Formula & Space group & Case & Method & Remark & Result \\
\hline
Pd$_2$ZrMg & - & (110)-cut slab, ≈9 Å thick, Mg → Ga substitution at the outermost Mg sites & MS1 & doubtful & density of electronic states g(E) within roughly 0.2 eV on either side of the Fermi level 0.553 states/eV per atom \\
AlPd$_2$ScSr & #119 & gallium-on-aluminum substitution (Ga$_{Al}$), site fraction 1/5 & r2SCAN & - & substitution energy E$_{sub}$ -0.04 eV \\
GaIn$_3$P$_2$Sb$_2$ & #38 & - & r2SCAN & - & Θ$_D$ (elastic) 256.7 K \\
Cu$_2$GeSe$_2$Te & #44 & (010) surface, 11.9 Å thick film & HSE06 & - & computed lowest direct bandgap 0.860 eV \\